Calculated properties

When one Re atom on free-standing monolayer 1T-ZrS2 with two S vacancies, one in each face and as close as they can be (where it lands, in a periodic sheet of 46 atoms) is calculated with r2SCAN+rVV10, the highest filled level relative to the vacuum (on the atom's side) is -5.34 eV and the lowest empty level relative to the vacuum (on the atom's side) is -4.93 eV.
When Br bound to the Ru vacancy in cubic ruthenium silicide (RuSi) (space group Pm3̄m) (Br coordinated by 8 Si and 4 Ru, vacancy formation energy included, Br from HBr releasing H₂, removed Ru referenced to elemental Ru) is calculated with PBEsol on rescaled r2SCAN geometries (remark: not checked against measurements), the solution energy (without zero-point energy) is 7.45 eV and the solution energy (with zero-point energy from r2SCAN) is 7.45 eV.